First-principles data

Si monovacancy near the SiO2/Si(001) interface (model 3), 3.3 Å into the Si from interface 2, at a site bonded to 4 Si; r²SCAN (remark: one site in one model; one charge is only metastable; the defect moves or rebonds away from this site; a nearby site is lower; a lower state of another sort isn't counted; includes a wider rearrangement of the stack; the same calculation in HSE06 missed its lab check); transition level above valence band of Si (+1/0): -0.11 eV